Calculated properties

Within rev-vdW-DF2//r2SCAN+rVV10, the etch step (*Si)SiF3 + Cl(g) → *Si• + SiClF3(g) (Cl• breaking the last Si-Si back bond; once the site has reacted with 2 F2) on (2×1) Si(100) with F on every dimer atom, one each (1.18 nm² cell) (remark: not checked against measurements; its electronic state is in doubt; without the halogen atom's spin-orbit coupling) is found to have a reaction energy (from the separated reactants to the adsorbed products, before desorption) of -2.79 eV.